Calculations on HgZnSe2 (space group Cm) with PET-MAD-S 1.6 (machine-learned potential) yield a mean atomic volume of 26.0 A^3/atom.
Calculations on the (010) surface of HgZn4Te5 (space group Imm2) (10.9 Å film) with Stillinger-Weber (force field) yield a surface formation energy of 0.70 J m⁻².
With DFT (PBEsol), we obtain for neutral interstitial Rh (Rh_i) in RhKRb2Cl6 (space group P-3m1, trigonal) (supercell size: 30 atoms, reference: pure elements) a ΔEf of 3.05 eV.
Calculations on a vanadium dopant on a Pt site (site 2 of 2) in Pt2Hf2Se3Te5 (space group P1, triclinic) (1 in every 4 substituted) with PBEsol+DMFT yield a largest screened d-shell local moment in the paramagnetic phase of 1.704 Bohr magnetons and a largest equal-time local magnetic moment of any d shell of 2.340 Bohr magnetons.
With DFT (LDA), we obtain for AlIn3AsSb3 (space group P3m1, trigonal) a density of states within about 0.4 eV of the Fermi energy of 0.072 states/eV per atom.
Calculations on Y4ZnSe3 (space group Pm-3m) with DFT (r2SCAN) yield a lattice parameter a of 5.792 Å.
With DFT (LDA), we obtain for the (001) face of ZnCsBr3 (space group C2/m, monoclinic) (11.6 Å thin film) a theoretical smallest valence-to-conduction band gap at the same k-point of 3.890 eV.
With DFT (PBEsol), we obtain for a neutral Ir vacancy (V_Ir) in IrCa2B (space group R3m, rhombohedral) (28 atoms/cell) a density of states within about 0.4 eV of the Fermi energy of 0.614 states/eV per atom.